Calculated properties

formula, symmetry, system, measured, method, remark, result
GaBNAs, Amm2, -, -, r²SCAN+rVV10, -, reciprocal of the direction-averaged inverse hole effective mass 0.302 m_0
CdSn3Se4, Pm-3m, -, -, PBEsol, -, volume per atom 25.3 Å3/atom
Cr₄Ir₃Rh, I4/mmm, -, -, PET-OMat-S (machine-learned potential), -, bulk modulus B 242 GPa
KCoO₂, P4/nmm, +1% isotropic strain within the (001) plane, -, LDA+U, not the ground state, largest single-site spin moment (m_max) 2.991 μB
Ta₂W₃C₅, Amm2, -, -, HSE06, doubtful: it includes the strain energy of another functional's geometry, formation energy from the elements -0.20 eV per atom
PdAl₂, Fm3̄m, -, -, r²SCAN+SOC, -, volume per atom 17.1 Å3/atom
Cu₂MgSiSe₂Te₂, Fmm2, -, -, HSE06, -, unit-cell edge length a 8.345 Å; unit-cell parameter b 8.442 Å; c lattice constant 11.36 Å; mass per unit volume 4.919 g/cm^3; nearest-neighbor distance averaged over all atoms 2.441 Å; average distance from Se to its 4 nearest neighbors 2.470 Å
thortveitite-type Sc₂Si₂O₇, -, "+3% (100) biaxial strain, out-of-plane dimension fixed", "unstrained Sc2Si2O7 (thortveitite, C2/m): refractive index 1.793 (single crystal, at 589 nm, middle principal value)", PBEsol, -, "lowest optical-branch frequency at the BZ center (negative for an imaginary mode) 143.3 cm^-1; orientationally averaged electronic relative permittivity εr,∞ 3.612; long-wavelength index of refraction (isotropic average) 1.901"
ZnSe, R3m, +1% biaxial strain in the (0001) plane, -, PET-OMat-S (machine-learned potential), -, strain energy 1.685 meV atom⁻¹; average of the two in-plane principal stresses (tension taken as positive) 1.145 GPa
HgZn2SeTe2, Imm2, +1% uniaxial strain along [010], -, Stillinger-Weber (force field), -, strain energy 0.491 meV atom⁻¹; uniaxial stress (tension positive) 0.568 GPa
TiRh2Al3, Pm, -, -, PBEsol, -, volume per atom 14.4 Å3/atom
MgYCu₂, Fm3̄m, -, -, PET-MAD-S 1.6 (machine-learned potential), -, formation energy from the elements -0.19 eV per atom